Calculated properties

| Formula | Symmetry | Functional | Result |
|---|---|---|---|
| CaSnCl6 | C2/m | r²SCAN+rVV10 | ΔE$_{f}$ -1.77 eV per atom |
| ZrCuBiS$_{4}$ | Imma | r²SCAN shifted to the HSE06 gap | refractive index in the long-wavelength limit 3.25; high-frequency dielectric constant 10.6; refractive index at a wavelength of 589 nm 3.92; birefringence in the long-wavelength limit 0.056; birefringence (λ = 589 nm) 0.838; threshold energy for direct absorption of 1 per micrometer 1.33 eV |